Simulation summary

According to r2SCAN molecular dynamics, one impact of a neutral 50 eV Ar atom on rearranged form of bare β-Si3N4(0001) (incident at 30° from the normal, on a line that passes 0.99 Å from N 1.7 Å below the top and 1.98 Å from Si 1.9 Å below the top, slab at 0 K, depths below the host's highest atom, negative above it) (remark: one trajectory, not a mean) has a change in potential energy ΔU at t = 0.8 fs of -0.03 eV, a change in potential energy ΔU at t = 5 fs of 0.05 eV, a change in potential energy ΔU at t = 9.2 fs of 0.43 eV, a change in potential energy ΔU at t = 13.4 fs of 1.89 eV, a change in potential energy ΔU at t = 17.6 fs of 6.85 eV and a change in potential energy ΔU at t = 23.1 fs of 12.71 eV.
According to r2SCAN molecular dynamics, one impact of a neutral 35 eV Ar atom on reconstructed F-terminated a-Al2O3 surface (normal incidence, aimed at a point 0.1 Å from the middle of the widest gap between the top atoms, trajectory passing 0.39 Å from Al 1.4 Å below the top and 1.55 Å from O 0.9 Å below the top, slab at 0 K, depth measured down from the host's highest atom, negative above it) (remark: one trajectory, not a mean; a learned potential made the glass) has a change in potential energy ΔU at t = 1 fs of -0.03 eV, a change in potential energy ΔU at t = 6 fs of -0.02 eV, a change in potential energy ΔU at t = 11 fs of 0.42 eV, a change in potential energy ΔU at t = 16 fs of 3.40 eV, a change in potential energy ΔU at t = 22.4 fs of 18.55 eV and a change in potential energy ΔU at t = 43.4 fs of 17.73 eV.
According to r2SCAN molecular dynamics, the recoil ejection of MoO2 from the surface of monolayer of MoS2, then modified (S replaced by O: 2.9 per nm²) (kick along the outward normal to the group MoO2 as a whole with ligands that it shared with its neighbours, which has 4 Mo-S and 4 O-Mo bonds to the surface and whose Mo lies 1.66 Å below the highest atom, 1.40 nm² cell at 0 K, one trajectory after a recoil of 19.18 eV) has a change in potential energy ΔU at t = 9.85 fs of 3.75 eV, a change in potential energy ΔU at t = 23.33 fs of 7.73 eV, a change in potential energy ΔU at t = 38.95 fs of 9.46 eV, a change in potential energy ΔU at t = 54.53 fs of 11.07 eV, a change in potential energy ΔU at t = 75.9 fs of 10.68 eV and a change in potential energy ΔU at t = 96.1 fs of 13.39 eV.
According to r2SCAN molecular dynamics, the recoil ejection of In from the surface of uncovered InP(110) substrate (θ = 25° from the outward normal, φ random over open azimuths, In with 3 In-P surface bonds sitting 0.64 Å beneath the highest atom, E_R = 6.631 eV, 1.47 nm² cell, T = 0 K, one trajectory) has a change in potential energy ΔU at t = 18.98 fs of 0.70 eV, a change in potential energy ΔU at t = 37.04 fs of 1.78 eV, a change in potential energy ΔU at t = 57.46 fs of 2.52 eV, a change in potential energy ΔU at t = 79.76 fs of 3.02 eV, a change in potential energy ΔU at t = 103.83 fs of 3.39 eV and a change in potential energy ΔU at t = 133.05 fs of 3.96 eV.
At the r2SCAN molecular dynamics level, one impact of a neutral 50 eV Ar atom on adsorbate-free buckled-dimer Ge(100)-p(2×2) surface (normal incidence, impact parameter 0.78 Å to Ge (3.0 Å below the top) and 1.28 Å to another Ge (4.4 Å below the top), slab at 0 K, depths below the host's highest atom, negative above it) (remark: one trajectory, not a mean) shows a change in potential energy ΔU at t = 0.8 fs of -0.03 eV, a change in potential energy ΔU at t = 5 fs of -0.01 eV, a change in potential energy ΔU at t = 9.2 fs of 0.15 eV, a change in potential energy ΔU at t = 13.4 fs of 0.73 eV, a change in potential energy ΔU at t = 17.6 fs of 2.51 eV and a change in potential energy ΔU at t = 22 fs of 6.86 eV.
According to r2SCAN molecular dynamics, one impact of a neutral 25 eV Cl atom on p(2×2)-reconstructed Si(100) (initially bare, buckled dimers) after an uptake of 13.5 F atoms nm⁻² (θ = 0°, aim point 0.1 Å from the topmost Si atom, impact parameters 1.30 Å to F at 0.8 Å above the top and 1.50 Å to F at 0.6 Å above the top, T = 0 K, depth positive below the host's topmost atom and negative above) (remark: one trajectory, not a mean) has a change in potential energy ΔU at t = 58 fs of 9.89 eV, a change in potential energy ΔU at t = 99.3 fs of 16.76 eV, a change in potential energy ΔU at t = 140.2 fs of 15.46 eV, a change in potential energy ΔU at t = 182 fs of 13.10 eV, a change in potential energy ΔU at t = 263.6 fs of 11.27 eV and a change in potential energy ΔU at t = 303.8 fs of 9.58 eV.
According to r2SCAN molecular dynamics, the recoil ejection of SiO2 from the surface of Si0.5Ge0.5(100)-(2×1), with one H on each dimer atom, then modified (added O: 3.3 per nm²) (kick along the outward normal to the group SiO2 as a whole with ligands that it shared with its neighbours, which has 1 Si-Ge, 1 Si-O and 2 O-Si bonds to the surface and whose Si lies 2.69 Å below the highest atom, 1.22 nm² cell at 0 K, one trajectory after a recoil of 16.15 eV) has a change in potential energy ΔU at t = 7.64 fs of 2.84 eV, a change in potential energy ΔU at t = 16.3 fs of 5.81 eV, a change in potential energy ΔU at t = 25.28 fs of 7.06 eV, a change in potential energy ΔU at t = 37.28 fs of 7.46 eV, a change in potential energy ΔU at t = 50.78 fs of 8.09 eV and a change in potential energy ΔU at t = 65.63 fs of 8.80 eV.
According to r2SCAN molecular dynamics, the recoil ejection of O from the surface of β-Ga2O3(010), bare and reconstructed (O recoil of 9.37 eV, one trajectory, polar 25° from the outward normal, azimuth random among open directions, O outermost with 2 bonds to surface Ga atoms, 1.37 nm² cell, 0 K) has a change in potential energy ΔU at t = 6.11 fs of 1.58 eV, a change in potential energy ΔU at t = 11.99 fs of 3.25 eV, a change in potential energy ΔU at t = 18.6 fs of 4.29 eV, a change in potential energy ΔU at t = 28.5 fs of 5.19 eV, a change in potential energy ΔU at t = 39.74 fs of 5.85 eV and a change in potential energy ΔU at t = 53.99 fs of 6.40 eV.
At the r2SCAN molecular dynamics level, the recoil ejection of ZrF from the surface of fluorinated (-111) facet of m-ZrO2 carrying 18.0 F per nm² (Zr at z_top − 2.30 Å (z_top = highest atom), ZrF kicked as one unit along the outward normal with its shared ligands, bonded to the surface via 3 Zr-O, 3 Zr-F and 1 F-Zr, A = 1.33 nm², T = 0 K, 17.5 eV recoil, single trajectory) (remark: may be off, as the trajectory didn't conserve energy well) shows a change in potential energy ΔU at t = 365.72 fs of 10.48 eV.
According to r2SCAN molecular dynamics, the recoil ejection of Ga(OH) from the surface of GaAs(110) terminated by one OH per surface Ga atom and one H per surface As atom (COM kick to Ga(OH) along the outward normal, E_recoil = 6.641 eV, 3 Ga-As bonds to slab, group's Ga at depth 1.94 Å from topmost atom, A_cell = 1.35 nm², T = 0 K, one run) (remark: may be off, as the trajectory didn't conserve energy well) has a change in potential energy ΔU at t = 167.8 fs of 5.15 eV and a change in potential energy ΔU at t = 232.3 fs of 5.27 eV.
At the r2SCAN molecular dynamics level, one impact of a neutral 25 eV Ar atom on initially bare TiN(100), after 5.6 exchanges per nm² of N for O (along the surface normal, targeted 0.1 Å off the highest Ti atom, path 0.10 Å from Ti (0.2 Å below the top) and 1.94 Å from N (at the top), 0 K slab, depth zero at the host's highest atom, positive downward) (remark: one trajectory, not a mean) shows a change in potential energy ΔU at t = 171 fs of 8.61 eV and a change in potential energy ΔU at t = 334.9 fs of 6.22 eV.
At the r2SCAN molecular dynamics level, the recoil ejection of H2O from the surface of GaN(0001) with OH on three in four of the top Ga atoms and H2O on the rest (T = 0 K, supercell area 1.05 nm², one trajectory following a 2.574 eV outward normal recoil of the whole H2O species, with its O atom 0.52 Å deeper than the topmost atom and 1 O–Ga bond to the surface) (remark: may be off, as the trajectory didn't conserve energy well) shows a change in potential energy ΔU at t = 10.3 fs of 0.67 eV, a change in potential energy ΔU at t = 23.8 fs of 1.35 eV, a change in potential energy ΔU at t = 38.8 fs of 1.73 eV, a change in potential energy ΔU at t = 56.8 fs of 1.91 eV and a change in potential energy ΔU at t = 76.3 fs of 1.98 eV.
According to r2SCAN molecular dynamics, one impact of a neutral 4 eV Xe atom on bare Pt(111) (incident at 45° from the normal, on a line that passes 1.61 Å from Pt at the top and 0.84 Å from Pt at the top, slab at 0 K, depths below the host's highest atom, negative above it) (remark: one trajectory, not a mean) has a change in potential energy ΔU at t = 436.4 fs of 0.55 eV and a change in potential energy ΔU at t = 478.4 fs of 0.60 eV.
At the r2SCAN molecular dynamics level, one impact of a neutral 50 eV Ar atom on isolated h-BN monolayer (incident at 75° from the normal, on a line that passes 1.94 Å from N at the top and 1.56 Å from B at the top, slab at 0 K, depths below the host's highest atom, negative above it) (remark: one trajectory, not a mean) shows a change in potential energy ΔU at t = 158.3 fs of 2.09 eV.
According to r2SCAN molecular dynamics, the recoil ejection of Zn from the surface of bare (10-10) surface of wurtzite ZnO (PKA: Zn with 3 Zn–O bonds to the surface, depth from topmost atom: 0.34 Å, E_PKA = 9.847 eV, direction: outward normal, cell: 1.34 nm², temperature: 0 K, one trajectory) has a change in potential energy ΔU at t = 9.73 fs of 0.64 eV, a change in potential energy ΔU at t = 20.5 fs of 2.17 eV, a change in potential energy ΔU at t = 32.82 fs of 4.10 eV, a change in potential energy ΔU at t = 45.03 fs of 5.36 eV, a change in potential energy ΔU at t = 62.19 fs of 6.01 eV and a change in potential energy ΔU at t = 83.18 fs of 7.22 eV.
According to r2SCAN molecular dynamics, one impact of a neutral 80 eV Ar atom on (0001) face of graphite (launched straight down at a 0 K slab, toward a spot 0.1 Å from the middle of the widest space between top atoms, on a line 1.32 Å from one top C and 1.36 Å from a second, depths counted down from the highest host atom, negative values lying above it) (remark: one trajectory, not a mean) has a change in potential energy ΔU at t = 20.2 fs of 39.15 eV, a change in potential energy ΔU at t = 26.8 fs of 39.35 eV, a change in potential energy ΔU at t = 149 fs of 44.99 eV, a change in potential energy ΔU at t = 324 fs of 35.11 eV, a change in potential energy ΔU at t = 506.3 fs of 26.26 eV and a change in potential energy ΔU at t = 699.1 fs of 28.36 eV.